Computed values

With HSE06, we obtain for a (100) film of CrRh8 (about 8 Å thick ({110} on the underlying cubic axes)) a D(E) averaged from about 0.2 eV below to about 0.2 eV above E_F of 0.879 states/eV per atom.